First-principles data

AlN:Mg,Hf (16.7 and 16.7 cat%, respectively), layered hexagonal structure with the layers fixed flat, clamped to the wurtzite phase's (0001) plane at +1% biaxial strain, one quasi-random Al32Mg8Hf8N48 cell
functional: DFT-r2SCAN
remark: not checked against measurements
total energy difference with respect to the wurtzite-phase film: 200.6 meV per formula unit